## BaGaTaO₅ (C2/c)
r²SCAN results
vib. free energy (50 K): 63 meV/atom
vib. free energy (100 K): 61 meV/atom
vib. free energy (200 K): 50 meV/atom
vib. free energy (298 K): 31 meV/atom
vib. free energy (600 K): -63 meV/atom
vib. free energy (1000 K): -243 meV/atom

## LaTiSbO₆ (P312), T = 300 K
r²SCAN results
median mean free path (MFP) of heat-conducting phonons: 15 nm
median heat-carrier speed: 2.8 km s⁻¹
median τph (heat carriers): 6.0 ps